{"compound": "rhombohedral In3AlAs3P", "space_group": "R3m", "method": "GFN1-xTB (tight binding)", "atomic volume [Å3/atom]": 25}
{"compound": "SnCl4", "space_group": "P2/c", "method": "PBE+D3(BJ)", "remark": "doubtful", "atomic volume [Å3/atom]": 27}
{"compound": "orthorhombic BaPbHf2O6", "space_group": "Pmm2", "method": "DFT (PBEsol)", "ΔEf [eV/atom]": -3.0}
{"compound": "Lu4Mn3O10", "space_group": "I4/mmm", "method": "DFT (r2SCAN)", "theoretical band gap on the k-point mesh, which may exceed the true gap (0 if below 0.1 eV) [eV]": 0.00}
{"compound": "tetragonal SiZrO4", "space_group": "I-4m2", "system": "biaxially strained by -2.4% in the (001) plane", "method": "DFT (LDA)", "theoretical direct band gap [eV]": 3.296}
{"compound": "TaCr2", "space_group": "P63/mmc", "system": "at 10 GPa", "method": "DFT (PBEsol)", "theoretical electronic band gap [eV]": 0.0}
{"compound": "NbMoSi4", "space_group": "Cmmm", "method": "RPBE", "near-Fermi-level density of states (DOS, window half-width ≈ 0.2 eV) [states/eV per atom]": 0.291}
{"compound": "tetragonal W2PtSi5", "space_group": "P4/mmm", "method": "PET-OMat-S (machine-learned potential)", "remark": "without LO-TO splitting", "highest phonon wavenumber at q = 0 (without LO–TO splitting) [cm⁻¹]": 301}